First-principles data

TiSi2, (001) slab, thickness ≈ 8 Å, Nb substituted for the outermost Ti by DFT (PBEsol) -> average nearest-neighbour interatomic distance 2.534 angstrom, distance between the outermost atomic planes 6.490 angstrom, nearest-neighbor distance between a substituted site and the rest of the film 2.532 angstrom
TaMo3Se8 (Cm), ultrathin sheet, 2 ML by r2SCAN+D3(BJ) -> average nearest-neighbour interatomic distance 2.532 angstrom, distance between the outermost atomic planes 9.764 angstrom, average spacing between neighboring layers 6.397 angstrom
Fe3Si(1 1 0) (Fm-3m), d_slab = 3.9 Å by DFT (PBEsol) -> average nearest-neighbour interatomic distance 2.383 angstrom, vertical distance between the film's topmost and bottommost nuclei 2.201 angstrom, shortest interatomic distance d_min 2.381 angstrom
Pb3CdTe4(11-20) (R-3m), d_slab = 11.2 Å by DFT (PBEsol) -> average nearest-neighbour interatomic distance 2.974 angstrom, vertical distance between the film's topmost and bottommost nuclei 9.203 angstrom, shortest interatomic distance d_min 2.769 angstrom
CoCuSi2 (Pmc21), (010) surface, 5.7 Å film by DFT (PBEsol) -> average nearest-neighbour interatomic distance 2.310 angstrom, vertical distance between the film's topmost and bottommost nuclei 4.440 angstrom, shortest interatomic distance d_min 2.296 angstrom
ScGe2SbSe5 (P3m1), sheet, 2 layers by rev-vdW-DF2 -> average nearest-neighbour interatomic distance 2.760 angstrom, distance between the outermost atomic planes 29.22 angstrom, average spacing between neighboring layers 16.08 angstrom
wurtzite LiBr(10-10) (P63mc), d_slab = 3.6 Å by DFT (PBEsol) -> average nearest-neighbour interatomic distance 2.440 angstrom, vertical distance between the film's topmost and bottommost nuclei 1.657 angstrom, shortest interatomic distance d_min 2.440 angstrom
fluorite-type PtSn2(1 1 1), d_slab = 14.9 Å by DFT (PBEsol) -> average nearest-neighbour interatomic distance 2.764 angstrom, vertical distance between the film's topmost and bottommost nuclei 13.03 angstrom, shortest interatomic distance d_min 2.709 angstrom
PbSnSSe (R3m), (11-20) surface, 6.3 Å film by DFT (PBEsol) -> average nearest-neighbour interatomic distance 2.641 angstrom, vertical distance between the film's topmost and bottommost nuclei 4.122 angstrom, shortest interatomic distance d_min 2.423 angstrom
NiFe, (101) slab, ~10 Å thick ({111} of the parent cubic lattice), outermost Fe replaced by Mn by DFT (PBEsol) -> average nearest-neighbour interatomic distance 2.442 angstrom, distance between the outermost atomic planes 8.310 angstrom, nearest-neighbor distance between a substituted site and the rest of the film 2.482 angstrom
TiW2(1 1 0) (C2/m), d_slab = 7.8 Å by DFT (PBE) -> average nearest-neighbour interatomic distance 2.604 angstrom, vertical distance between the film's topmost and bottommost nuclei 6.319 angstrom, shortest interatomic distance d_min 2.518 angstrom
MgCd2SeTe2(11-20) (P3m1), d_slab = 8.9 Å by r2SCAN meta-GGA -> average nearest-neighbour interatomic distance 2.674 angstrom, vertical distance between the film's topmost and bottommost nuclei 7.540 angstrom, shortest interatomic distance d_min 2.523 angstrom
Bi2O2Se(1 0 1) (I4/mmm), d_slab = 3.7 Å by DFT (PBE) -> average nearest-neighbour interatomic distance 2.297 angstrom, vertical distance between the film's topmost and bottommost nuclei 1.989 angstrom, shortest interatomic distance d_min 2.130 angstrom
In2GaS3, ultrathin sheet by DFT (PBE) -> average nearest-neighbour interatomic distance 2.469 angstrom, distance between the outermost atomic planes 5.186 angstrom, unit cell dimension a 3.812 angstrom, lattice constant b 19.84 angstrom, average nearest-neighbor distance around S (CN = 3) 2.491 angstrom
Co(1 1 0) (Fm-3m), d_slab = 8.6 Å by DFT (PBEsol) -> average nearest-neighbour interatomic distance 2.361 angstrom, vertical distance between the film's topmost and bottommost nuclei 7.133 angstrom, shortest interatomic distance d_min 2.332 angstrom
Ru2CoNi(1 1 0) (Pmmm), d_slab = 4.2 Å by DFT (PBEsol) -> average nearest-neighbour interatomic distance 2.443 angstrom, vertical distance between the film's topmost and bottommost nuclei 2.066 angstrom, shortest interatomic distance d_min 2.405 angstrom
InGa2P2As(1 0 0) (Imm2), d_slab = 6.1 Å by DFT (PBE) -> average nearest-neighbour interatomic distance 2.421 angstrom, vertical distance between the film's topmost and bottommost nuclei 4.761 angstrom, shortest interatomic distance d_min 2.351 angstrom
orthorhombic MgGeN2(0 1 0), d_slab = 13.3 Å by DFT (PBEsol) -> average nearest-neighbour interatomic distance 1.888 angstrom, vertical distance between the film's topmost and bottommost nuclei 11.91 angstrom, shortest interatomic distance d_min 1.748 angstrom
YTiGe (P4/nmm), (100) surface, 6.0 Å film by DFT (PBEsol) -> average nearest-neighbour interatomic distance 2.735 angstrom, vertical distance between the film's topmost and bottommost nuclei 4.019 angstrom, shortest interatomic distance d_min 2.608 angstrom
Al3Sn(1 0 0) (I4/mmm), d_slab = 8.5 Å by DFT (PBEsol) -> average nearest-neighbour interatomic distance 2.894 angstrom, vertical distance between the film's topmost and bottommost nuclei 6.926 angstrom, shortest interatomic distance d_min 2.840 angstrom
Ti3CuAl2 (P2/m), (001) surface, 20.4 Å film by DFT (PBE) -> average nearest-neighbour interatomic distance 2.688 angstrom, vertical distance between the film's topmost and bottommost nuclei 18.23 angstrom, shortest interatomic distance d_min 2.618 angstrom
In3AlP4 (P3m1), (11-20) surface, 4.1 Å film by DFT (PBEsol) -> average nearest-neighbour interatomic distance 2.415 angstrom, vertical distance between the film's topmost and bottommost nuclei 2.595 angstrom, shortest interatomic distance d_min 2.305 angstrom
rhombohedral SbI3 (R-3), ultrathin sheet, 3 ML by PBE+D3(BJ) -> average nearest-neighbour interatomic distance 3.023 angstrom, distance between the outermost atomic planes 17.27 angstrom, average spacing between neighboring layers 6.851 angstrom
W2Mo2S5Te3 (Cm), sheet, 2 layers by PBE+D3(BJ) -> average nearest-neighbour interatomic distance 2.477 angstrom, distance between the outermost atomic planes 10.90 angstrom, average spacing between neighboring layers 6.816 angstrom